DFT results

CuPS3 in C2/m was studied in r²SCAN (remark: elastically unstable), where its elastic constant C11 equals 52.2 GPa, its elastic constant C12 equals 19.4 GPa, its elastic constant C13 equals 11.1 GPa, its elastic constant C22 equals 48.1 GPa, its elastic constant C23 equals 5.8 GPa and its elastic constant C33 equals 24.3 GPa.

Within r²SCAN, Rb2Al2O(PO4)2 in P-1 is found to have an elastic constant C45 of -1.3 GPa, an elastic constant C46 of -0.8 GPa and an elastic constant C56 of -0.8 GPa.

BaGe3 in I4/mmm was studied in r²SCAN, where its elastic constant C11 equals 93.1 GPa, its elastic constant C12 equals 14.3 GPa, its elastic constant C13 equals 24.9 GPa, its elastic constant C33 equals 111 GPa, its elastic constant C44 equals 32.3 GPa and its elastic constant C66 equals 37.6 GPa.

zinc molybdate in C2/c was studied in r²SCAN+rVV10, where its elastic constant C44 equals 34.1 GPa, its elastic constant C55 equals 66.0 GPa, its elastic constant C66 equals 22.6 GPa, its elastic constant C15 equals -3.2 GPa, its elastic constant C25 equals 3.6 GPa and its elastic constant C35 equals -5.6 GPa.

Within r²SCAN+rVV10, CsI2Br in Pnma is found to have an elastic constant C44 of 6.1 GPa, an elastic constant C55 of 9.1 GPa and an elastic constant C66 of 5.8 GPa.

Within r²SCAN, Pt2PdGa in P4/mmm is found to have an elastic constant C11 of 286 GPa, an elastic constant C12 of 192 GPa, an elastic constant C13 of 182 GPa, an elastic constant C33 of 274 GPa, an elastic constant C44 of 75.5 GPa and an elastic constant C66 of 93.7 GPa.

Within r²SCAN, discandium carbide in Cmcm (remark: elastically unstable) is found to have an elastic constant C11 of 205 GPa, an elastic constant C12 of 21.1 GPa, an elastic constant C13 of 37.3 GPa, an elastic constant C22 of 101 GPa, an elastic constant C23 of 52.2 GPa and an elastic constant C33 of 191 GPa.

KEu(SO4)2·H2O in P21/c was studied in r²SCAN, where its elastic constant C11 equals 76.0 GPa, its elastic constant C12 equals 28.6 GPa, its elastic constant C13 equals 29.4 GPa, its elastic constant C22 equals 25.6 GPa, its elastic constant C23 equals 22.2 GPa and its elastic constant C33 equals 66.6 GPa.

Within r²SCAN, Sc2GeAs in Cmcm is found to have an elastic constant C11 of 167 GPa, an elastic constant C12 of 44.2 GPa, an elastic constant C13 of 76.4 GPa, an elastic constant C22 of 189 GPa, an elastic constant C23 of 28.9 GPa and an elastic constant C33 of 171 GPa.

Sc2PdSi in P21/m was studied in r²SCAN, where its elastic constant C46 equals 2.8 GPa.

Mg3Co3Si8 in F-43m was studied in r²SCAN, where its elastic constant C11 equals 238 GPa, its elastic constant C12 equals 68.1 GPa and its elastic constant C44 equals 62.0 GPa.

Sc6ZnP2Se3 in C2/m was studied in r²SCAN, where its elastic constant C11 equals 182 GPa, its elastic constant C12 equals 31.3 GPa, its elastic constant C13 equals 42.2 GPa, its elastic constant C22 equals 162 GPa, its elastic constant C23 equals 73.5 GPa and its elastic constant C33 equals 145 GPa.

Sc2RuPdGa4 in Amm2 was studied in r²SCAN (remark: elastically unstable), where its elastic constant C11 equals 139 GPa, its elastic constant C12 equals 108 GPa, its elastic constant C13 equals 94.5 GPa, its elastic constant C22 equals 190 GPa, its elastic constant C23 equals 89.4 GPa and its elastic constant C33 equals 180 GPa.

Within r²SCAN, Ag3InF6 in R-3c (remark: elastically unstable) is found to have an elastic constant C11 of 75.6 GPa, an elastic constant C12 of 50.2 GPa, an elastic constant C13 of 34.8 GPa, an elastic constant C33 of 44.1 GPa, an elastic constant C44 of -4.2 GPa and an elastic constant C14 of -0.4 GPa.

Within r²SCAN, Ca3Zn4In2 in C2/m is found to have an elastic constant C44 of 37.9 GPa, an elastic constant C55 of 26.2 GPa, an elastic constant C66 of 37.1 GPa, an elastic constant C15 of -17.5 GPa, an elastic constant C25 of 1.1 GPa and an elastic constant C35 of -14.3 GPa.

Within r²SCAN, KHPO3F in P21 is found to have an elastic constant C44 of 8.7 GPa, an elastic constant C55 of 10.6 GPa, an elastic constant C66 of 6.3 GPa, an elastic constant C15 of -4.5 GPa, an elastic constant C25 of -0.1 GPa and an elastic constant C35 of -6.0 GPa.

La2OS2 in Pnma was studied in r²SCAN, where its elastic constant C44 equals 24.7 GPa, its elastic constant C55 equals 28.0 GPa and its elastic constant C66 equals 23.8 GPa.

Within r²SCAN+U, GaV2O5 in P-1 is found to have an elastic constant C24 of 16.2 GPa, an elastic constant C25 of -2.7 GPa, an elastic constant C26 of 0.8 GPa, an elastic constant C34 of -9.5 GPa, an elastic constant C35 of -0.4 GPa and an elastic constant C36 of -0.4 GPa.

Within r²SCAN+rVV10, dithionitronium hexafluoroarsenate in C2/m is found to have an elastic constant C46 of -1.0 GPa.

Within r²SCAN, Sm3Ru2Ge4 in C2/m is found to have an elastic constant C11 of 149 GPa, an elastic constant C12 of 88.1 GPa, an elastic constant C13 of 53.4 GPa, an elastic constant C22 of 182 GPa, an elastic constant C23 of 59.0 GPa and an elastic constant C33 of 215 GPa.

Within r²SCAN, Ca3MoO6 in C2/m is found to have an elastic constant C44 of 85.5 GPa, an elastic constant C55 of 64.0 GPa, an elastic constant C66 of 20.9 GPa, an elastic constant C15 of -1.3 GPa, an elastic constant C25 of -10.9 GPa and an elastic constant C35 of -29.2 GPa.

C18H12CuN6S4 in P-1 was studied in r²SCAN+rVV10, where its elastic constant C45 equals -3.0 GPa, its elastic constant C46 equals -2.9 GPa and its elastic constant C56 equals 0.8 GPa.

LaMg5P4 in P-3m1 was studied in r²SCAN, where its elastic constant C11 equals 121 GPa, its elastic constant C12 equals 54.7 GPa, its elastic constant C13 equals 38.4 GPa, its elastic constant C33 equals 117 GPa, its elastic constant C44 equals 41.1 GPa and its elastic constant C14 equals -10.9 GPa.

Sc3Pt2Ga4 in C2/m was studied in r²SCAN, where its elastic constant C44 equals 59.8 GPa, its elastic constant C55 equals 84.1 GPa, its elastic constant C66 equals 67.4 GPa, its elastic constant C15 equals -14.9 GPa, its elastic constant C25 equals -26.9 GPa and its elastic constant C35 equals -8.7 GPa.

Within r²SCAN, lanthanum indate in Imma is found to have an elastic constant C44 of 56.3 GPa, an elastic constant C55 of 44.9 GPa and an elastic constant C66 of 46.6 GPa.

Within r²SCAN, TaPdAu in Imm2 is found to have an elastic constant C11 of 290 GPa, an elastic constant C12 of 212 GPa, an elastic constant C13 of 125 GPa, an elastic constant C22 of 297 GPa, an elastic constant C23 of 174 GPa and an elastic constant C33 of 376 GPa.

SrGa2Al4 in Cmmm was studied in r²SCAN, where its elastic constant C11 equals 88.8 GPa, its elastic constant C12 equals 54.3 GPa, its elastic constant C13 equals 28.8 GPa, its elastic constant C22 equals 98.5 GPa, its elastic constant C23 equals 61.3 GPa and its elastic constant C33 equals 90.0 GPa.

Within r²SCAN, Pd7Se2 in P21/c is found to have an elastic constant C44 of 35.7 GPa, an elastic constant C55 of 30.6 GPa, an elastic constant C66 of 53.6 GPa, an elastic constant C15 of -4.9 GPa, an elastic constant C25 of -3.6 GPa and an elastic constant C35 of 4.4 GPa.

Within r²SCAN, SrAuZn2Sn in I4mm is found to have an elastic constant C11 of 115 GPa, an elastic constant C12 of 21.0 GPa, an elastic constant C13 of 52.3 GPa, an elastic constant C33 of 101 GPa, an elastic constant C44 of 21.0 GPa and an elastic constant C66 of 17.3 GPa.

Ti5Si3B in P63/mcm was studied in r²SCAN, where its elastic constant C11 equals 336 GPa, its elastic constant C12 equals 85.5 GPa, its elastic constant C13 equals 78.0 GPa, its elastic constant C33 equals 290 GPa and its elastic constant C44 equals 121 GPa.

La2Ni4RhGe3 in P-4m2 was studied in r²SCAN, where its elastic constant C11 equals 175 GPa, its elastic constant C12 equals 83.0 GPa, its elastic constant C13 equals 117 GPa, its elastic constant C33 equals 162 GPa, its elastic constant C44 equals 50.0 GPa and its elastic constant C66 equals 28.6 GPa.

Within r²SCAN, Rb3Gd(BO3)2 in P-3m1 is found to have an elastic constant C11 of 156 GPa, an elastic constant C12 of 39.2 GPa, an elastic constant C13 of 18.4 GPa, an elastic constant C33 of 50.5 GPa, an elastic constant C44 of 2.6 GPa and an elastic constant C14 of 0.3 GPa.